DFT results

UPd₂Si₂ [I4/mmm] by LDA (VWN) => DOS within ~0.4 eV of E_F 1.555 states/eV per atom, largest local magnetic moment (spin contribution) 1.807 μB [experimental value: ordered moment = 1.9 μB (ThCr2Si2 type, for U, 8 K, elastic neutron scattering)]
Mg2Lu2Pt3 [R-3m] by r2SCAN => ρ_calc 11.72 g/cm3, average nearest-neighbour interatomic distance 2.711 Å, a-axis length 4.722 Å, c-axis length 21.66 Å, mean Lu-site bond distance (CN = 13) 3.097 Å
HfO₃ [Cmcm], biaxial ε_∥ = +1%, (010) plane by r²SCAN+D3(BJ) => electron band mass 0.99 m0
CO₂ [Cmce], under 0.5 GPa by optB86b-vdW => orientationally averaged effective hole mass (harmonic average) 2.711 m0
TiMo₄Co [C2/m] by r2SCAN => DOS within ~0.2 eV of E_F 0.765 states/eV per atom, degree of spin polarisation around E_F 15.86 %, largest local magnetic moment (spin contribution) 1.781 μB
HfZrTi2Mn2Ru2 [P-4m2] by SevenNet-l3i5 (machine-learned potential) => bulk modulus K 188 GPa
Mo₂ZrVSe₈ [Pmm2] by HSE06+D3(BJ) => volume per atom 19.8 A^3/atom
ordered Ba₀.₅Ca₀.₅O [P4/mmm] by MACE-MPA-0 (machine-learned potential) => single-crystal elastic constant C44 47.08 GPa, isotropic Poisson ratio (VRH) 0.255, longitudinal sound velocity v_l (polycrystalline) 5.544 km s⁻¹, transverse sound velocity v_t of the polycrystalline aggregate 3.180 km s⁻¹, θ_D from the mean sound velocity 398.0 K
Sc4CoCu3 [P4/mmm], -1.2% biaxial strain in the (001) plane by MACE-MPA-0 (machine-learned potential) => energy difference ΔE with respect to the unstrained lattice 2.253 meV atom⁻¹, mean in-plane normal stress in the tension-positive convention -1.804 GPa
KMnVF₆ [P312] by PBEsol => total magnetic moment per atom 0.78 Bohr magnetons per atom
Ca2SnO4 [Pbam] by HSE06+BSE => 589 nm refractive index with excitonic contributions included 2.028
Ti2Co2Ag [P4/mbm] by LDA => formation enthalpy -0.32 eV per atom
NiAs-type TiS by LAK => formation enthalpy -1.46 eV per atom [experimental value: formation enthalpy = -271.96 kJ/mol (NiAs type, 298 K)]
TaS₂ [Fmm2], optimized from a Cmm2 structure by LDA+SOC => formation enthalpy -1.23 eV per atom [experimental value: TaS2 (phase not stated): formation enthalpy = -354 kJ/mol (298.15 K)]
Rb₂K₂MgP₂ [R3̄m] by PBEsol => theoretical band gap 0.45 eV
VMoSe₃Te [Cm] by PBEsol+DMFT => largest local d moment surviving at long times in the paramagnet 0.237 μB, maximum short-time (τ = 0) d-shell moment 1.827 μB, mass enhancement factor 1.185
Li₂GaMnSe₄ [P2/m], alternating spin-up and spin-down (010) planes by LDA => DOS within ~0.4 eV of E_F 0.395 states/eV per atom, largest local magnetic moment (spin contribution) 3.367 μB
ordered ZnSe₀.₂₅S₀.₂₅Te₀.₅ [Aem2] by PBEsol+D3 (remark: doubtful: it includes the strain energy of another functional's geometry) => configurational energy (I4̄ ordering taken as zero) 1.253 meV atom⁻¹
Ge8S5SeTe2 [P2/m] by MACE-MPA-0 (machine-learned potential) => bulk modulus K 51 GPa
C₄H₆Te₂ [Fdd2] by r²SCAN+D3(BJ) => theoretical lowest direct band-gap energy E_dir 2.770 eV
ScTiCo₂ [P4/mmm] by PBEsol => a-axis length 2.989 Å, c-axis length 6.135 Å, ρ_calc 6.383 g/cm3, average nearest-neighbour interatomic distance 2.571 Å
ZrAgSi [I4/mmm] by MACE-MPA-0 (machine-learned potential) => polycrystalline shear modulus in the Voigt-Reuss-Hill approximation 64.37 GPa, Young's modulus E in the Hill approximation 163.5 GPa, single-crystal elastic constant C11 188.6 GPa, single-crystal elastic constant C12 114.4 GPa, single-crystal elastic constant C13 65.09 GPa, single-crystal elastic constant C33 203.5 GPa
In₃AlNAs₃ [P3m1], +2.4% biaxial strain parallel to (0001), zero out-of-plane strain by PET-OMat-S (machine-learned potential) => energy difference ΔE with respect to the unstrained lattice 11.58 meV atom⁻¹, mean in-plane normal stress in the tension-positive convention 2.986 GPa
BaCo₆As₂ [P4/mmm], biaxial ε_∥ = +0.8%, (001) plane by r2SCAN => total magnetic moment per atom 1.09 Bohr magnetons per atom